DFT results

Formula, Symmetry, Case, Theory, Remark, Result
AsCa2CdSb(100) surface, Cmc2_1, 8.8 Å slab, TASK, -, EA 1.9 eV
AsSr2(100) surface, I4/mmm, 9.5 Å slab, BEEF-vdW, doubtful: it includes the strain energy of another functional's geometry, E_surf 0.4 J/m²
VRuCoGa, P4mm, "(110) surface, 8.4 Å film", rev-vdW-DF2, -, computed bandgap 0.0 eV
RhYZn4, F-43m, -, HSE06, -, computed bandgap 0.5 eV
Co2Ir5RhZr8, Cm, -, HSEsol, -, density of electronic states g(E) within roughly 0.4 eV on either side of the Fermi level 0.464 states/eV per atom
Ge3Sr5, I4/mcm, "Sr-site La (La_Sr) (4-fold site), dopant: La, 10%", AM05, "doubtful: the average over energy may be far from the value at the Fermi level itself, and can even change the other way", density of electronic states g(E) within roughly 0.4 eV on either side of the Fermi level 0.402 states/eV per atom
AgNa3O14Te4, C2/m, -, SevenNet-0 (machine-learned potential), -, bulk modulus 92 GPa
HfTiF6, Fm-3m, "Cl substituting for F, 1 in 24", PBEsol+DMFT, -, largest paramagnetic-state d-shell local moment at long times 1.973 Bohr magnetons; highest instantaneous on-site magnetic moment of the d electrons 2.014 Bohr magnetons
kesterite Cu2GeS4Zn, I-4, "Zn-site Au (Au_Zn), 1 in every 4 substituted", r²SCAN, -, substitutional energy 2.3 eV
LiZr3, I4/mmm, "neutral Li vacancy (V_Li), 32-site supercell, μ_Zr at the Zr-rich limit", optB88-vdW, doubtful: it includes the strain energy of another functional's geometry, defect formation enthalpy ΔHf 2.1 eV
Pt4S3Se3Te2, Cm, "freestanding sheet, 2 layers thick", r²SCAN+D3(BJ), doubtful, EA 5.3 eV
keutschite (AgAsCu2S4), -, -, MGGAC, -, computed largest spacing between adjacent energy levels near the Fermi level 0.772 eV; computed electronic gap between occupied and empty levels 0.772 eV
Bi2PtSe(11-20) surface, R-3m, 5.9 Å slab, PBEsol, -, E_surf 0.7 J/m²
BaS3Te(001) surface, Pnma, 22.0 Å slab, r²SCAN+SOC, doubtful: it includes the strain energy of another functional's geometry, E_surf 0.3 J/m²
Br4Cl2HfIn2(001) surface, C2/m, 6.0 Å slab, MACE-MPA-0 (machine-learned potential), -, E_surf 0.0 J/m²
CaF8Mg3, Pm-3m, -, r²SCAN, -, average electron effective mass 0.51 m0
Al4Ga4S4SeTe3, P3m1, -, MS-PBEl, doubtful: it includes the strain energy of another functional's geometry, E_form -0.6 eV atom⁻¹
Au2InZr3, P4/mmm, "neutral In vacancy (V_In), 24 atoms/cell", MS-B86bl, -, density of electronic states g(E) within roughly 0.4 eV on either side of the Fermi level 0.997 states/eV per atom
AuCaLaSn, F-43m, "Sn-site Pb (Pb_Sn), 1 in every 8 substituted", MACE-MPA-0 (machine-learned potential), -, substitutional energy 0.3 eV
GeO2, I-4, "Ge-site Sb (Sb_Ge), 1 in every 12 substituted", MS2, -, net spin magnetic moment per cell 1 Bohr magnetons; maximum spin magnetic moment on a single atom 0.222 Bohr magnetons
BiCl5Cs2, I4mm, "neutral Bi vacancy (V_Bi), 32-atom supercell, referenced to the pure elements", SevenNet-0 (machine-learned potential), doubtful, defect formation enthalpy ΔHf 4.6 eV
Ge3Si, I-42d, "(110) surface, 15.9 Å film, hydrogen-capped", HISS, -, EA 3.2 eV
CuPd3(311) surface, Pm-3m, 11.5 Å slab, r²SCAN+rVV10, -, work function φ 4.9 eV
Ag2ZnSnS2Te2, Fmm2, -, BEEF-vdW, -, computed electronic gap between occupied and empty levels 0.000 eV